Calculated properties

According to r²SCAN, an added Au atom in orthorhombic RhSi (space group Pnma) (having replaced one Rh by kick-out, that Rh pushed off its site) has an Au Bader charge of -0.81 e, a μ(Au) of 0 μB, a relaxation volume of 24.9 Å^3, a nearest Au–Si separation of 2.38 Å and a nearest Au–Rh separation of 2.60 Å.